Crystal  System  Theory  Remark  Enthalpy at 298 K relative to the separated reactants [kJ/mol]
intermediate formed when MoCl4 undergoes gas-phase ligand exchange with BH3 to yield MoHCl3 and BH2Cl  triplet state, old and new bonds both present  PW6B95-D3(BJ)//ωB97X-D3(BJ)  not checked against measurements  -77.5
the reactant complex of the gas-phase reaction MoOF4 + Si(NH2)(OSiH3)3 → MoO(NHSi(OSiH3)3)F3 + HF  singlet; second reactant: a molecular model of an amino group on oxide; surface modeled: silicon oxynitride  PBE0-D3(BJ)//ωB97X-D3(BJ)  not checked against measurements  -85.6
product complex of the gas-phase ligand exchange Nb((CH3)3CN)(N(CH3)2)3 + AlCl3 → Nb((CH3)3CN)(N(CH3)2)2Cl + Al(N(CH3)2)Cl2  S = 0  r²SCAN-D4//ωB97X-D3(BJ)  not checked against measurements  -249.3
product complex of the gas-phase reaction Ru(C2H5)Cp(CO)2 + Si(O)(OSiH3)3 → Ru(C2H4)Cp(CO)2 + Si(OH)(OSiH3)3  doublet; second reactant: a molecular model of a non-bridging oxygen, which is an Si-O radical; surface modeled: silica  PW6B95-D3(BJ)//ωB97X-D3(BJ)  not checked against measurements  -159.3
the reactant complex of the gas-phase ligand exchange BCl3 + SiH3N(CH3)2 → BCl2N(CH3)2 + SiH3Cl  singlet  PBE0-D3(BJ)//ωB97X-D3(BJ)  not checked against measurements  -102.3
the reactant complex of the gas-phase reaction Hf(CH3O)(MeCp)2(CH3) + Si(OH)(NH2)3 → Hf(OSi(NH2)3)(MeCp)2(CH3) + CH3OH  singlet; second reactant: a molecular model of a silanol on nitride; surface modeled: silicon nitride  PBE0-D3(BJ)//ωB97X-D3(BJ)  not checked against measurements  -40.0
post-reaction complex for the gas-phase ligand metathesis IrCl(CO)3 + Al(CH3)3 → Ir(CH3)(CO)3 + Al(CH3)2Cl  S = 0  r²SCAN-D4//ωB97X-D3(BJ)  not checked against measurements  -126.6
intermediate of the gas-phase ligand exchange Mo(N(CH3)2)4 + Al(CH3)2Cl → Mo(N(CH3)2)3Cl + Al(N(CH3)2)(CH3)2  singlet, with both the reactant and the product bonds  PW6B95-D3(BJ)//ωB97X-D3(BJ)  not checked against measurements  -135.4
the reactant complex of the gas-phase abstraction Al(CH3CH(CH3)O)(CH3)2 + OH → Al(CH3C(CH3)O)(CH3)2 + H2O  doublet  ωB97M-V//ωB97X-D3(BJ)  not checked against measurements  -211.9
an intermediate of the gas-phase ligand exchange NbF5 + AlH3 → NbHF4 + AlH2F  singlet, with both the old and the new bonds  PW6B95-D3(BJ)//ωB97X-D3(BJ)  not checked against measurements  -125.3
post-reaction complex for the gas-phase ligand metathesis Ni(CH2CHCH2)2 + SiH2Cl2 → Ni(CH2CHCH2)Cl + SiH2ClCH2CHCH2  S = 0  ωB97M-V//ωB97X-D3(BJ)  not checked against measurements  -37.1
the reactant complex of the gas-phase reaction Al(CH3CH(CH3)O)(CH3)2 + Si(OCH3)(OSiH3)3 → Al(OSi(OSiH3)3)(CH3CH(CH3)O)(CH3) + C2H6  singlet; second reactant: a molecular model of a methoxy group; surface modeled: silica  PBE0-D3(BJ)//ωB97X-D3(BJ)  not checked against measurements  -96.1
gas-phase MoO2Cl2 + HCHO → Mo(HCOO)(OH)Cl2 addition intermediate  singlet, whose only reacting bonds are the old H-C and the new C-O  r²SCAN-D4//ωB97X-D3(BJ)  not checked against measurements  -14.0
the reactant complex of the gas-phase ligand exchange WOF4 + Zn(C2H5)2 → WO(C2H5)F3 + Zn(C2H5)F  singlet  ωB97M-V//ωB97X-D3(BJ)  not checked against measurements  -30.0
intermediate formed when MoOCl3 undergoes gas-phase ligand exchange with AlI3 to yield MoOCl2I and AlClI2  doublet, with both the old and the new bonds  r²SCAN-D4//ωB97X-D3(BJ)  not checked against measurements  -105.2
product complex of the gas-phase ligand exchange NiCp2 + AlCl3 → NiCpCl + AlCpCl2  triplet state  ωB97M-V//ωB97X-D3(BJ)  not checked against measurements  -64.9
the reactant complex of the gas-phase reaction HfI4 + Si(OH)(OSiH3)3 → Hf(OH)I3 + SiI(OSiH3)3  singlet; second reactant: a molecular model of a lone silanol; surface modeled: silica  ωB97M-V//ωB97X-D3(BJ)  not checked against measurements  -89.6
the reactant complex of the gas-phase oxidative addition Ru(CO)3 + HI → RuHI(CO)3  singlet  r²SCAN-D4//ωB97X-D3(BJ)  not checked against measurements  -92.1
pre-reaction complex of the gas-phase protolysis TiBr4 + (CH3)2NNH2 → Ti(CH3N(CH3)NH)Br3 + HBr  S = 0  PBE0-D3(BJ)//ωB97X-D3(BJ)  not checked against measurements  -65.7
the product complex of the gas-phase abstraction PtF6 + H → PtF5 + HF  doublet  r²SCAN-D4//ωB97X-D3(BJ)  not checked against measurements; strong spin-orbit coupling is left out  -390.7
reactant complex of the gas-phase oxidative addition Mo(CH2CHCH2)Cp(CO) + CH3CH2I → Mo(CH2CHCH2)(C2H5)CpI(CO)  S = 0  PW6B95-D3(BJ)//ωB97X-D3(BJ)  not checked against measurements  -102.6
product complex of the gas-phase protolysis ScCp3 + HI → ScCp2I + CpH  S = 0  PW6B95-D3(BJ)//ωB97X-D3(BJ)  not checked against measurements  -132.3
the product complex of the gas-phase ligand exchange Cu(acac)2 + SiH2Cl2 → Cu(acac)Cl + SiH2ClOC(CH3)(CHC(CH3)(O))  doublet; acac: acetylacetonate  PBE0-D3(BJ)//ωB97X-D3(BJ)  not checked against measurements  -28.3
the reactant complex of the gas-phase addition MoO2F2 + N2H4 → MoO(NH2NH)(OH)F2  singlet  PBE0-D3(BJ)//ωB97X-D3(BJ)  not checked against measurements  -96.8
reactant complex of the gas-phase reaction Al(CH3CH(CH3)O)(CH3)2 + Si(OCH3)(OSiH3)3 → Al(CH3CH(CH3)O)(CH3O)(CH3) + Si(CH3)(OSiH3)3  singlet; second reactant: a molecular model of a methoxy group; surface modeled: silica  ωB97M-V//ωB97X-D3(BJ)  not checked against measurements  -104.3
intermediate formed when Co(CH2CHCH2)(CO)3 undergoes gas-phase ligand exchange with AlH3 to yield CoH(CO)3 and AlH2(CH2CHCH2)  off-path singlet with both the original and the newly formed bonds  r²SCAN-D4//ωB97X-D3(BJ) (ωB97X-V for some structures)  not checked against measurements  -60.5
reactant complex of the gas-phase abstraction WH2Cp2 + NH2 → WHCp2 + NH3  calculated as a doublet  r²SCAN-D4//ωB97X-D3(BJ)  not checked against measurements; strong spin-orbit coupling is left out  -13.7
reactant-side complex along the gas-phase abstraction path from AlCl3 + SiH3 to AlCl2 + SiH3Cl  calculated as a doublet  ωB97M-V//ωB97X-D3(BJ)  not checked against measurements  -34.7
product complex of the gas-phase oxygen transfer MoO2I2 + CO → MoOI2 + CO2  S = 0  ωB97M-V//ωB97X-D3(BJ)  not checked against measurements; spin-contaminated  31.9
the reactant complex of the gas-phase protolysis IrF6 + HN(CH3)2 → Ir(N(CH3)2)F5 + HF  quartet  ωB97M-V//ωB97X-D3(BJ)  not checked against measurements; strong spin-orbit coupling is left out  -163.4
post-reaction complex for the gas-phase ligand metathesis In(CH3)3 + BCl3 → In(CH3)2Cl + BCl2CH3  S = 0  r²SCAN-D4//ωB97X-D3(BJ)  not checked against measurements  -154.5
reactant complex of the gas-phase reaction HfCpCl3 + SiH3NHSiH3 → Hf(N(SiH3)2)CpCl2 + HCl  singlet; second reactant: a molecular model of an imide bridge; surface modeled: silicon nitride  PBE0-D3(BJ)//ωB97X-D3(BJ)  not checked against measurements  -32.1